Task: estimate the GW (G0W0@PBE) result for AlN (-0.8% uniaxial strain along [0001]).
Answer: theoretical smallest direct gap 5.549 eV
In the lab, unstrained AlN (adamantine, P63mc) shows a band gap of 6.2 eV (300 K).

Q: What does PBEsol give for CCsNS [Pnma] (+2.4% shear strain between [010] and [001])?
A: The lowest ω$_{opt}$(Γ) (< 0 if imaginary) is 28.72 1/cm, the mean high-frequency relative permittivity is 2.927 and the long-wavelength index of refraction (isotropic average) is 1.711.